Calculated properties

Sr2ScIrAsO3 in P4/nmm was studied in r2SCAN, where its net moment equals 0.00 μB/atom.

Within r2SCAN+rVV10, Ba3Mo4O12 in Im-3m is found to have a volume of 13.2 Å³/atom.

Within r2SCAN+rVV10, Ag5TlSe in P4/nmm is found to have a density of 9.65 g/cm³, a cohesive energy of 3.10 eV/atom and a states at Fermi level of 0.204 per eV per atom.

LaOs3IrSb12 in R-3 was studied in r2SCAN, where its net moment equals 0.00 μB/atom.

Within r2SCAN, Y2Mo4O15 in P2_1/c is found to have an electronic permittivity by r2SCAN of 3.41.

A (110) slab of Ir3Ga3Ge4 in Im-3m was studied in r2SCAN, where its surface energy equals 1.35 J/m2.

Within r2SCAN, a (100) slab of sulvanite-type copper vanadium telluride is found to have a surface energy of 0.43 J/m2.

Within HSE06, Lu3TaNb2O12 in C2/c is found to have a calculated band gap of 5.24 eV.

vanadium(IV) sulfide in I4/m was studied in r2SCAN, where its density equals 3.17 g/cm³, its cohesive energy equals 4.50 eV/atom and its states at Fermi level equals 0.409 per eV per atom.

Within r2SCAN+U+rVV10, strontium nickelate in C2/m is found to have a net moment of 0.00 μB/atom.

NaSrI2Br in Pnma was studied in r2SCAN, where its density equals 4.19 g/cm³, its energy above competing phases equals 28 meV/atom and its cohesive energy equals 3.23 eV/atom.

RbAsP2O7 in C2 was studied in r2SCAN, where its energy of formation equals -2.08 eV/atom.

LiPd2Ga in P63/mmc was studied in r2SCAN, where its phonon-limited resistivity at 300 K equals 8.5 μΩ cm.

Within r2SCAN, LiNi7O8 in Cmmm is found to have a volume of 8.9 Å³/atom.

Cs2WO3S in P-3 was studied in r2SCAN, where its volume equals 27.0 Å³/atom.

A (10-1) slab of CaHf3S6 in C2/m was studied in PBEsol, where its work function equals 4.06 eV.

Within r2SCAN, the (001) surface of K5Te in Pmmn is found to have a surface energy of 0.09 J/m2.

Zr2TeO6 in P2_1/c was studied in r2SCAN, of the electrons alone, at long wavelengths, where its birefringence equals 0.083 and its refractive index equals 2.232.

Within phonons at Γ and the response to a field (r2SCAN+rVV10), Rb2LiSb in P6_3/mmc (temperature: 600, bands: hse06, carriers: holes, doping: 19) is found to have a static permittivity, as AMSET was given it of 9.6 and a polar phonon's effective energy of 17 meV.

double perovskite strontium aluminum tantalate was studied in HSE06, where its calculated least direct gap equals 5.28 eV, its calculated band gap with spin-orbit coupling equals 5.18 eV, its density equals 6.76 g/cm³ and its energy above competing phases equals -38 meV/atom.

The (111) surface of BaTl2O in P4/nmm was studied in r2SCAN (remark: perhaps lowered by a distortion), where its surface energy equals 0.36 J/m2.

Within r2SCANh, rhombohedral BaTiO3 in R3m is found to have a static permittivity of 36.7. As measured, it has a static permittivity of 500 (trigonal, 173 to 203 K, approximate, below 1e8 Hz).

Within r2SCAN, the (21-30) surface of ErHgSn in P63mc is found to have a surface energy of 0.66 J/m2.

Within phonons at Γ and the response to a field (r2SCAN+rVV10), K2AuBi in Cmcm (temperature: 600, bands: hse06, carriers: electrons, doping: 19) is found to have a static permittivity, as AMSET was given it of 14.3 and a polar phonon's effective energy of 10 meV.